When Al$_{3}$Ru$_{7}$ (space group C2/m, No. 12) (lattice fixed to that of Ru$_{7}$Ga$_{3}$) is calculated with GGA-PBEsol, the mean density of states in a window of roughly ±0.2 eV centred on E$_{F}$ is 0.791 states/eV per atom.

When Cr$_{2}$TaBC (space group Pmc2$_{1}$, No. 26) is calculated with HSE06, the mean density of states in a window of roughly ±0.2 eV centred on E$_{F}$ is 0.450 states/eV per atom.

When Ni$_{2}$GeSi (space group P4/nmm, No. 129) (-1.5% (001) biaxial strain) is calculated with GGA-PBEsol (remark: doubtful), the mean density of states in a window of roughly ±0.2 eV centred on E$_{F}$ is 0.294 states/eV per atom and the E$_{strain}$ is 5.120 meV/atom.

When Pd$_{3}$Hf$_{2}$Si$_{4}$ (space group P$\bar{3}$m1, No. 164) is calculated with r²SCAN, the mean density of states in a window of roughly ±0.2 eV centred on E$_{F}$ is 0.404 states/eV per atom.

We ran WC on kotulskite (PdTe) (space group P6$_{3}$/mmc, No. 194) and found that its mean density of states in a window of roughly ±0.2 eV centred on E$_{F}$ is 0.525 states/eV per atom and its mean magnitude of the group velocity on the Fermi surface is 5.730 10⁵ m/s.

We ran r²SCAN on Sr2PdAuIn4 (space group Amm2) and found that its mean density of states in a window of roughly ±0.2 eV centred on E$_{F}$ is 0.390 states/eV per atom.

When Zn$_{6}$La$_{2}$Ca (space group P6/mmm, No. 191) (ε_[0001] = +0.75%, uniaxial) is calculated with GGA-PBEsol, the mean density of states in a window of roughly ±0.2 eV centred on E$_{F}$ is 0.799 states/eV per atom.

We ran HSE06 on SnIn$_{2}$STe$_{2}$ (space group P3m1, No. 156) (remark: doubtful: it relaxed to a cell whose proportions differ from the given one's by over 8%) and found that its mean density of states in a window of roughly ±0.2 eV centred on E$_{F}$ is 0.051 states/eV per atom.

We ran WC on InMnGe (space group P4/nmm) and found that its mean density of states in a window of roughly ±0.2 eV centred on E$_{F}$ is 0.509 states/eV per atom, its spin polarization near E$_{F}$ is 30.77 % and its largest atomic spin magnetic moment is 2.493 Bohr magnetons.

When NiPt$_{6}$Ru (space group P4/mmm, No. 123) (lattice fixed to that of RuIr$_{6}$Ni) is calculated with AM05, the mean density of states in a window of roughly ±0.2 eV centred on E$_{F}$ is 1.535 states/eV per atom and the spin polarization near E$_{F}$ is -5.89 %.

When Ti$_{3}$SnC$_{2}$Se$_{2}$ (space group P3m1, No. 156) (at a pressure of 2 GPa) is calculated with GGA-PBEsol, the mean density of states in a window of roughly ±0.2 eV centred on E$_{F}$ is 0.376 states/eV per atom.

We ran r2SCAN+rVV10 on ZrCo$_{2}$Si$_{2}$ (space group I4/mmm, No. 139) (+3% (100) biaxial strain) and found that its mean density of states in a window of roughly ±0.2 eV centred on E$_{F}$ is 0.456 states/eV per atom.

We ran r2SCAN+SOC on PdBaSb$_{2}$ (space group Cmcm, No. 63) (remark: doubtful) and found that its mean density of states in a window of roughly ±0.2 eV centred on E$_{F}$ is 0.305 states/eV per atom.

We ran r²SCAN on Fe$_{3}$Cr (space group Pm$\bar{3}$n, No. 223) (remark: doubtful) and found that its mean density of states in a window of roughly ±0.2 eV centred on E$_{F}$ is 0.543 states/eV per atom, its spin polarization near E$_{F}$ is -27.36 %, its Hill shear modulus is 104.3 GPa, its Young's modulus (Voigt–Reuss–Hill average) is 251.0 GPa, its c$_{11}$ is 368.0 GPa and its c$_{12}$ is 27.25 GPa.

We ran HSE12 on Sn$_{4}$Pt (space group Ccce, No. 68) (ε_[100] = +0.5%, uniaxial) and found that its mean density of states in a window of roughly ±0.2 eV centred on E$_{F}$ is 0.211 states/eV per atom, its E$_{strain}$ is 0.243 meV/atom and its uniaxial stress (+ tensile, − compressive) is 0.727 GPa.

When Sn$_{2}$AgAuPd (space group P3m1, No. 156) is calculated with GGA-PBEsol, the mean density of states in a window of roughly ±0.2 eV centred on E$_{F}$ is 0.315 states/eV per atom.

We ran BEEF-vdW on Hf3PdCoCuAl3 (space group P-6) and found that its mean density of states in a window of roughly ±0.2 eV centred on E$_{F}$ is 0.407 states/eV per atom.

When MnFe2Si3 (space group Cmmm) is calculated with GGA-PBEsol, the mean density of states in a window of roughly ±0.2 eV centred on E$_{F}$ is 0.595 states/eV per atom, the spin polarization near E$_{F}$ is -48.00 %, the Hill shear modulus is 108.6 GPa, the Young's modulus (Voigt–Reuss–Hill average) is 273.5 GPa, the largest atomic spin magnetic moment is 1.518 Bohr magnetons and the ν$_{H}$ is 0.259.

When Zn$_{3}$Au$_{2}$Ni$_{3}$ (space group P$\bar{4}$m2, No. 115) (ε_[001] = -1.5%, uniaxial) is calculated with WC, the mean density of states in a window of roughly ±0.2 eV centred on E$_{F}$ is 0.395 states/eV per atom.

We ran rSCAN on CdSe$_{2}$ (space group Fm$\bar{3}$m, No. 225) and found that its mean density of states in a window of roughly ±0.2 eV centred on E$_{F}$ is 0.718 states/eV per atom and its mean magnitude of the group velocity on the Fermi surface is 7.415 10⁵ m/s.

We ran r²SCAN on Cu$_{5}$Ag (space group P$\bar{6}$2m, No. 189) and found that its mean density of states in a window of roughly ±0.2 eV centred on E$_{F}$ is 0.298 states/eV per atom.

We ran HSE06 on AlV$_{5}$ (space group C2/m, No. 12) and found that its mean density of states in a window of roughly ±0.2 eV centred on E$_{F}$ is 0.658 states/eV per atom, its Hill shear modulus is 54.04 GPa, its Young's modulus (Voigt–Reuss–Hill average) is 147.9 GPa, its ν$_{H}$ is 0.368, its aggregate compressional wave velocity V$_{P}$ is 6.693 km s⁻¹ and its shear sound speed (polycrystalline) is 3.056 km s⁻¹.

When Al$_{2}$AgS$_{4}$ (space group P$\bar{4}$2m, No. 111) is calculated with AM05, the mean density of states in a window of roughly ±0.2 eV centred on E$_{F}$ is 0.587 states/eV per atom.

When Hg$_{2}$Ca$_{3}$As$_{4}$ (space group C2/m, No. 12) is calculated with r²SCAN, the mean density of states in a window of roughly ±0.2 eV centred on E$_{F}$ is 0.072 states/eV per atom, the Hill shear modulus is 25.88 GPa, the Young's modulus (Voigt–Reuss–Hill average) is 66.42 GPa, the ν$_{H}$ is 0.283, the aggregate compressional wave velocity V$_{P}$ is 3.685 km s⁻¹ and the shear sound speed (polycrystalline) is 2.027 km s⁻¹.

When Fe$_{2}$La$_{2}$O$_{3}$S$_{2}$ (space group I4/mmm, No. 139) (ISPIN = 1) is calculated with AM05, the mean density of states in a window of roughly ±0.2 eV centred on E$_{F}$ is 1.080 states/eV per atom.

When AlGaNAs (space group Pmm2, No. 25) is calculated with GGA-PBEsol, the mean density of states in a window of roughly ±0.2 eV centred on E$_{F}$ is 0.169 states/eV per atom and the mean magnitude of the group velocity on the Fermi surface is 4.762 10⁵ m/s.

We ran optPBE-vdW on InFe$_{2}$Y$_{2}$ (space group Cmmm, No. 65) (+0.8% (010) biaxial strain) and found that its mean density of states in a window of roughly ±0.2 eV centred on E$_{F}$ is 0.977 states/eV per atom, its E$_{strain}$ is 1.046 meV/atom and its mean in-plane normal stress in the tension-positive convention is 1.079 GPa.

When V$_{2}$C (space group I4/mcm, No. 140) (lattice fixed to that of V$_{2}$B) is calculated with r²SCAN, the mean density of states in a window of roughly ±0.2 eV centred on E$_{F}$ is 0.519 states/eV per atom.

When Al$_{3}$Co$_{2}$W$_{3}$ (space group P$\bar{6}$2m, No. 189) (ε$_{biax}$ = +2.4% in the (11$\bar{2}$0) plane, all other strains zero) is calculated with r2SCAN+SOC, the mean density of states in a window of roughly ±0.2 eV centred on E$_{F}$ is 0.633 states/eV per atom, the E$_{strain}$ is 24.12 meV/atom and the mean in-plane normal stress in the tension-positive convention is 10.64 GPa.

We ran SOGGA on Ni3Se2 (space group Cmcm) and found that its mean density of states in a window of roughly ±0.2 eV centred on E$_{F}$ is 0.761 states/eV per atom.

When SnTe$_{2}$ (space group P6$_{3}$mc, No. 186) is calculated with LDA, the mean density of states in a window of roughly ±0.2 eV centred on E$_{F}$ is 0.470 states/eV per atom.

We ran r²SCAN on Sc4S3 (space group Cmmm) (-4.5% biaxial strain in the (001) plane, other dimensions held) and found that its mean density of states in a window of roughly ±0.2 eV centred on E$_{F}$ is 0.439 states/eV per atom, its E$_{strain}$ is 61.51 meV/atom and its mean in-plane normal stress in the tension-positive convention is -12.44 GPa.